DFT results

Within r²SCAN + SOC, SiTe2 [I-42d] is found to have a r2SCAN gap with the coupling of 1.03 eV. BaHTe [No. 160] was studied in r²SCAN + SOC, where its r2SCAN gap with the coupling equals 2.29 eV. RaAl$_{2}$As$_{2}$O$_{7}$ [No. 155] was studied in r²SCAN + SOC, where its r2SCAN gap with the coupling equals 4.89 eV. Na3B5O8S [P21/c] was studied in r²SCAN + SOC, where its r2SCAN gap with the coupling equals 4.49 eV.